DFT results

TbBi (Fm-3m) / r2SCAN+rVV10 / plasma frequency ω_p 2.43 eV / v_F,rms 7.72 ×10⁵ m/s / ρ_0 × λ 66.0 ×10⁻¹⁶ Ω m²